Simulation summary

crystal	symmetry	system	theory	remark	result
HfO2	-	knocked-on oxygen atom, monoclinic baddeleyite structure, axes a < b < c, β = 99°, bonded to 3 Hf, 192-atom cell at 0 K, kicked about 3° off the line of one of its bonds, away from that neighbour, 33° from pointing at a bonded neighbour, 112° from the c axis, on a line that passes 1.0 Å from the O atom 2.3 Å ahead, one trajectory after a recoil of 29.7 eV	r2SCAN molecular dynamics	-	ΔE_pot at 312.86 fs (relative to the pristine crystal) 13.10 eV; ΔE_pot at 470.36 fs (relative to the pristine crystal) 11.44 eV
solid InF3	R-3c	etch reaction InF3(s) + HCl(g) → InF2Cl(g) + HF(g)	r2SCAN+rVV10	-	overall ΔE per removed atom 3.02 eV
InGaZnO4 with an amorphous structure	-	O atom (bonded to 3 Ga at 1.88 to 1.94 Å), defect-free, quenched sample 7	HSE06 on r2SCAN geometries	such values missed their lab check; a learned potential made the glass	C_Q(¹⁷O) 6.36 MHz
the reaction Ru(Cp)* → Ru(cyclo[CCHCHCHCH])* + H* on Ru(10-15)	-	-	RPBE//rev-vdW-DF2	the barrier may be far too high, as the path may not begin at the reactant's lowest pose	activation energy from the adsorbed reactant 0.95 eV
gaseous CrO2F2	-	name: difluorodioxochromium	CCSD(T)//ωB97X-D3(BJ)	not checked against measurements	VIE 13.26 eV; adiabatic ionization energy 12.81 eV
amorphous 5:1:6 indium-gallium-zinc oxide	-	O atom (bonded to 1 Ga and 3 Zn; 2.76 Å from the defect) at an O vacancy holding one H (charge -1; as H on metal; the missing O was bonded to 1 In, 1 Ga and 1 Zn; nearest metals Ga at 1.6 Å, In at 2.2 Å, Zn at 2.9 Å, In at 3.3 Å and In at 3.5 Å)	r2SCAN	such values missed their lab check; a learned potential made the glass; it may ionize in a larger cell; metals trap two of the electrons, and in HSE06 such forms are almost never as stable as charge +1	C_Q(¹⁷O) 3.73 MHz; EFG asymmetry parameter η 0.37
dried amorphous SiO2 surface with strained, exposed Si and a free OH density of 1.4 nm⁻²	-	Si atom (bonded to 3 C and N) of intact adsorbed trimethyl(pyrrolidino)silane, coverage 0.69 per nm²	r2SCAN ΔSCF on r2SCAN+rVV10 geometries	its lab check passed, but had no case like this; one small patch, and a learned potential made the glass; the surface is metastable, as it has a lower form	Si 2p3/2 XPS binding energy referred to the vacuum level of the surface before adsorption and calibrated to a single measured peak 107.23 eV; Si 2p3/2 core-level shift with respect to the substrate line -1.58 eV; Si 2p3/2 XPS shift due to initial-state effects, measured from the substrate's own peak -1.09 eV; relaxation contribution to the Si 2p3/2 chemical shift with respect to the substrate peak -0.49 eV
missing O atom near the interface of amorphous Al2O3 with amorphous InGa3Zn2O8	-	2.0 Å into the amorphous Al2O3 from interface 1	HISS	one site in one model; a metastable level in HSE06; the same calculation in HSE06 missed its lab check	(+1/0) charge transition level above the VBM of amorphous InGa3Zn2O8 2.96 eV
clean Mo(110)	-	MoO2Cl2 adsorbed on a full inhibitor layer of (diethylamino)trimethylsilane (bound by SiMe3(NEt2) → C4H10N* + SiC3H9*; 1.3 per nm²), less one molecule per cell,, 1.54 nm² cell	transition-state theory on optB88-vdW//r2SCAN+rVV10	not checked against measurements; with estimated vibrations	E_a(molecular desorption, 400 °C) in the Arrhenius rate law 4.20 eV; decadic logarithm of the molecular desorption rate constant in s⁻¹ at 250 °C -22.3; decadic logarithm of the molecular desorption rate constant in s⁻¹ at 400 °C -13.3; decadic logarithm of the molecular desorption rate constant in s⁻¹ at 550 °C -7.6
(0001)-oriented α-Al2O3 with a hydroxylated surface, 15.3 bridge-bonded OH per nm²	-	reaction O-H* + O-InMe2* → (O)2InMe* + CH4 (later ligand exchange; following O-H* + InMe3 → O-InMe2* + CH4; the grafted In is bonded to one O and one OH of the surface), 1.37 nm² cell	rev-vdW-DF2//r2SCAN+rVV10	not checked against measurements	reaction energy to the separated products -0.41 eV; surface reaction energy excluding product desorption -0.58 eV; energy of desorption of the gaseous product 0.17 eV
amorphous In-Ga-Zn oxide (In:Ga:Zn = 1:1:2)	-	O atom (bonded to 2 In and 1 Ga at 1.85 to 2.20 Å), defect-free, quenched sample 4	HSE06 on r2SCAN geometries	such values missed their lab check; a learned potential made the glass	C_Q(¹⁷O) 5.21 MHz
W(110)/m-HfO2(010)/W(110) (+5.6 O/nm²)	-	O atom (bonded to 3 W at 2.06 to 2.23 Å and 1 Hf at 2.06 Å; 1.2 Å outside the electrode's outer plane) in a stack	LAK ΔSCF on r2SCAN geometries	atoms' shifts narrowly missed their lab check; one small model of the interface; the oxide's binding energies are probably too high	O 1s CEBE (zero at E_F, scale calibrated to one measured line) 531.29 eV